Simulation summary

formula, space group, functional, magnetic moment [μB/atom]
RaBa2Cl6, P-3m1, r2SCAN+rVV10, 0.00